With SevenNet-0 (machine-learned potential), we obtain for Ta substituting for Nb in Nb2CN in P-3m1 (under +2% of biaxial strain in the (0001) plane, 1 in 18) a substitution energy of -0.24 eV. With DFT-PBE, we obtain for the (11-20) surface of ZnHgSTe in P3m1 (6.5 Å film) an ionisation energy of 5.63 eV.